a single adatom of Mo at a step of type A (square microfacet) on Ag(111) was studied in DFT-PBEsol (remark: the same calculation in r2SCAN+rVV10 missed its lab check on metal adatoms; the adatom is metastable, as it's lower once it enters or rearranges the surface), where its adsorption energy at the step's foot, from the free atom (negative if bound) equals -3.075 eV.
a stepped Al(100) surface with a single Zn adatom at a close-packed step was studied in r2SCAN+rVV10 (remark: this method missed its lab check on metal adatoms), where its adsorption energy at the step's foot, from the free atom (negative if bound) equals -1.555 eV.
Within DFT-PBEsol, an isolated Al adatom at the B-type step (triangular microfacet) on Re(0001) (remark: the same calculation in r2SCAN+rVV10 missed its lab check on metal adatoms) is found to have an adsorption energy at the step's foot, from the free atom (negative if bound) of -4.791 eV.
Within DFT-PBEsol, a single adatom of Sn at a step of type A (square microfacet) on Ti(0001) (remark: the same calculation in r2SCAN+rVV10 missed its lab check on metal adatoms) is found to have an adsorption energy at the step's foot, from the free atom (negative if bound) of -5.181 eV.
an isolated Zn adatom at the B-type step (triangular microfacet) on Au(111) was studied in RPBE (remark: the same calculation in r2SCAN+rVV10 missed its lab check on metal adatoms), where its adsorption energy at the step's foot, from the free atom (negative if bound) equals -1.038 eV.
Within RPBE, an isolated In adatom at the B-type step (triangular microfacet) on Rh(111) (remark: the same calculation in r2SCAN+rVV10 missed its lab check on metal adatoms) is found to have an adsorption energy at the step's foot, from the free atom (negative if bound) of -3.430 eV.
Within DFT-PBEsol, a single Zr adatom at an A step (with a square microfacet) of Ir(111) (remark: the same calculation in r2SCAN+rVV10 missed its lab check on metal adatoms) is found to have an adsorption energy at the step's foot, from the free atom (negative if bound) of -9.811 eV.
Within DFT-PBEsol, a single adatom of Sb at a step of type A (square microfacet) on Ru(0001) (remark: not checked against measurements) is found to have an adsorption energy at the step's foot, from the free atom (negative if bound) of -5.948 eV.